the gas-phase reaction PH2(OEt) → PH2(OH) + C2H4
functional: transition-state theory on ωB97M-V//PBE0-D3(BJ)
remark: not checked against measurements
log10(k∞/s⁻¹) at 200 °C: -15.6
log10(k∞/s⁻¹) at 300 °C: -10.5
log10(k∞/s⁻¹) at 400 °C: -6.8

gas-phase reaction ZrCp2(OiPr)2 → ZrCp2(OH)(OiPr) + propene
functional: transition-state theory on ωB97M(2)//PBE0-D3(BJ)
remark: not checked against measurements
log10(k∞/s⁻¹) at 200 °C: -15.4
log10(k∞/s⁻¹) at 300 °C: -10.3
log10(k∞/s⁻¹) at 400 °C: -6.7

the gas-phase reaction HfCl3(NHtBu) → HfCl3(NH2) + Me2C=CH2
functional: transition-state theory on r2SCAN-D4//PBE0-D3(BJ)
remark: not checked against measurements
log10(k∞/s⁻¹) at 200 °C: -12.8
log10(k∞/s⁻¹) at 300 °C: -8.1
log10(k∞/s⁻¹) at 400 °C: -4.7

gas-phase reaction SiH3(iPr) → SiH2 + C3H8
functional: transition-state theory on ωB97M-V//PBE0-D3(BJ)
remark: not checked against measurements
log10(k∞/s⁻¹) at 200 °C: -18.2
log10(k∞/s⁻¹) at 300 °C: -12.6
log10(k∞/s⁻¹) at 400 °C: -8.7

gas-phase reaction TaCl4(NEtMe) → TaCl4(NHMe) + C2H4
functional: transition-state theory on r2SCAN-D4//PBE0-D3(BJ)
remark: not checked against measurements
log10(k∞/s⁻¹) at 200 °C: -14.8
log10(k∞/s⁻¹) at 300 °C: -9.8
log10(k∞/s⁻¹) at 400 °C: -6.2

gas-phase reaction Ge(nBu)Cl3 → GeHCl3 + C4H8, C4H8: 1-butene
functional: transition-state theory on r2SCAN-D4//PBE0-D3(BJ)
remark: not checked against measurements
log10(k∞/s⁻¹) at 200 °C: -21.0
log10(k∞/s⁻¹) at 300 °C: -15.0
log10(k∞/s⁻¹) at 400 °C: -10.8

gas-phase reaction W(NtBu)2(OiPr)2 → W(NtBu)2H(OiPr) + Me2CO
functional: transition-state theory on r2SCAN-D4//PBE0-D3(BJ)
remark: not checked against measurements
log10(k∞/s⁻¹) at 200 °C: -3.8
log10(k∞/s⁻¹) at 300 °C: -0.8
log10(k∞/s⁻¹) at 400 °C: 1.4

gas-phase reaction SiCl3(NMe2) → SiHCl3 + MeN=CH2
functional: transition-state theory on r2SCAN-D4//PBE0-D3(BJ)
remark: not checked against measurements
log10(k∞/s⁻¹) at 200 °C: -20.4
log10(k∞/s⁻¹) at 300 °C: -14.6
log10(k∞/s⁻¹) at 400 °C: -10.4

the gas-phase reaction Zn(OtBu)2 → Zn(OH)(OtBu) + Me2C=CH2
functional: transition-state theory on r2SCAN-D4//PBE0-D3(BJ)
remark: not checked against measurements
log10(k∞/s⁻¹) at 200 °C: -10.9
log10(k∞/s⁻¹) at 300 °C: -6.5
log10(k∞/s⁻¹) at 400 °C: -3.4

gas-phase reaction ZnMe(NiPr2) → ZnHMe + iPrN=CMe2
functional: transition-state theory on CCSD(T)//PBE0-D3(BJ)
remark: not checked against measurements
log10(k∞/s⁻¹) at 200 °C: -5.1
log10(k∞/s⁻¹) at 300 °C: -1.9
log10(k∞/s⁻¹) at 400 °C: 0.4

gas-phase reaction SiMe3(iBu) → SiHMe3 + Me2C=CH2
functional: transition-state theory on r2SCAN-D4//PBE0-D3(BJ)
remark: not checked against measurements
log10(k∞/s⁻¹) at 200 °C: -22.6
log10(k∞/s⁻¹) at 300 °C: -16.4
log10(k∞/s⁻¹) at 400 °C: -12.0

gas-phase reaction Al(tBu)Cl2 → AlHCl2 + Me2C=CH2
functional: transition-state theory on CCSD(T)//PBE0-D3(BJ)
remark: not checked against measurements
log10(k∞/s⁻¹) at 200 °C: -5.2
log10(k∞/s⁻¹) at 300 °C: -2.2
log10(k∞/s⁻¹) at 400 °C: 0.0